First-principles data

fluorinated wurtzite ZnO(10-10), with 11.9 F per nm², W atom (in F6W; bonded to 6 F, and to O of the surface) of reacted WF6 (split into F5W (on O and Zn) and F (on Zn)), coverage 0.75 per nm²; r²SCAN ΔSCF on r²SCAN+rVV10 geometries (remark: not checked against measurements; the surface is metastable, as it has a lower form; other products may be lower; less sure, as electrons probably drifted into a level that the hole pulls down; less sure for a transition metal in a compound); ΔEB(W 4f7/2) relative to W bound to 6 F in WF6(g): -2.02 eV; final-state component ΔE_final of the W 4f7/2 shift from W bonded to 6 F in WF6 gas: -1.88 eV
TiN(100) (clean surface), W atom (in F5W; bonded to 5 F, and to N of the surface) of the adsorbed product of the step WF6 → WF5* + F*, coverage 0.86 per nm²; r²SCAN ΔSCF on r²SCAN+rVV10 geometries (remark: not checked against measurements; the program warned about the relaxation's electronic state; the product may have lower forms; about the mean of a spin-split line; less sure for a transition metal in a compound); work-function-corrected W 4f7/2 binding energy shift vs. W with 6 bonded F neighbours in WF6 vapour (Φ of the adsorbate-free surface added): -10.31 eV; tungsten 4f7/2 chemical shift (initial-state part, relative to tungsten bonded to 6 F in WF6 vapour, after adding the work function of the surface without adsorbates): -5.95 eV; final-state (FS) term of the W 4f7/2 CLS (ref. W bound to 6 F in WF6 gas, adsorbate-free surface WF added): -4.36 eV